Computed values

Calculations on orthorhombic MgSe3Si (Cmc21) with derived from HSE06, and from the study of doping limits (r²SCAN+rVV10, against HSE06's band edges) yield a span between the two doping limits of 1.97 eV.

With DFT-r2SCAN, we obtain for triclinic Gd8O24V7 (P-1) a magnetic moment of 1.15 μB per atom.